Computed values

According to hybrid DFT (HSE06), zirconium replacing aluminum complexed with the hydrogen interstitial in aluminium nitride (charge -1, spin 1/2, about Cs symmetry, nucleus: N with 3 Al at 1.81 to 1.90 Å and 1 Zr at 2.09 Å, 2.09 Å from the atom with the most spin, mean of 2 alike) has a principal component of A(¹⁴N) with the smallest absolute value of 1.12 MHz, an intermediate-magnitude principal value of the ¹⁴N hyperfine tensor of 1.44 MHz, a principal ¹⁴N hyperfine coupling constant of largest magnitude of 6.23 MHz and a core contribution to A_iso(¹⁴N) of -0.94 MHz.